the reaction Ni(CH2CHCH2)2* → Ni(CH2CHCH2)* + CH2CHCH2* on Al/Ni-terminated NiAl(110); r²SCAN+rVV10//rev-vdW-DF2 (remark: this method puts whole depositions too far uphill); energy change of the surface reaction, each species adsorbed on its own -0.48 eV
Ge(111), with one Cl on each top Ge atom, etch step (*Ge)GeCl3 → *GeCl + GeCl2(g) (GeCl2 leaving; once the site has reacted with 2 HCl), 1.25 nm² cell; RPBE//r²SCAN+rVV10 (remark: not checked against measurements; includes the strain of a crowded layer); ΔE_rxn before desorption of the products -1.42 eV